BaPb3O4 [P-62c] by DFT-r2SCAN -> energy separation between the highest and second-highest valence bands at the VBM k-point 0.00 eV